Simulation summary

compound  symmetry  theory  heat of formation [eV/atom]
HfZr2NbO8  Pmm2, No. 25  PBE  -3.17